We ran PBEsol on the exchange of a solute Al atom with a neighboring Nb vacancy in Nb (Im-3m) (jump vector (0.5, 0.5, 0.5) in fractional coordinates, jump length 2.86 Å) (remark: not checked against measurements) and found that its energy barrier is 0.78 eV.
We ran r²SCAN on the jump of one solute Al atom into a neighboring Rh vacancy in Rh (Fm-3m) (2.69 Å jump with fractional vector 0, 0.5, 0.5) (remark: not checked against measurements) and found that its energy barrier is 0.73 eV.
When the exchange of a solute Mo atom with a neighboring Ru vacancy in Ru (P6_3/mmc) (jump vector (1, 1, 0) in fractional coordinates, jump length 2.7 Å) is calculated with PBEsol (remark: not checked against measurements), the energy barrier is 1.98 eV.
When the jump of one solute Pd atom into a neighboring Ag vacancy in Ag (Fm-3m) (2.9 Å jump with fractional vector 0, 0.5, 0.5) is calculated with r²SCAN (remark: not checked against measurements), the energy barrier is 0.88 eV.
When the vacancy-mediated Al self-diffusion jump in Al (Fm-3m) (jump vector (0, 0.5, 0.5) in fractional coordinates, jump length 2.83 Å) is calculated with r²SCAN (remark: not checked against measurements), the energy barrier is 0.75 eV.
When the exchange of a solute Fe atom with a neighboring Mo vacancy in Mo (Im-3m) (jump vector (0.5, 0.5, 0.5) in fractional coordinates, jump length 2.73 Å) is calculated with r²SCAN (remark: not checked against measurements), the energy barrier is 0.92 eV.
When the exchange of a solute Ni atom with a neighboring W vacancy in W (Im-3m) (jump vector (0.5, 0.5, 0.5) in fractional coordinates, jump length 2.74 Å) is calculated with RPBE (remark: not checked against measurements; not relaxed in its magnetic state), the energy barrier is 0.68 eV.
When the vacancy-mediated Al self-diffusion jump in YAl3 (P6_3/mmc) (jump vector (0.14, -0.14, 0.5) in fractional coordinates, jump length 2.78 Å) is calculated with r²SCAN (remark: not checked against measurements), the energy barrier is 0.90 eV.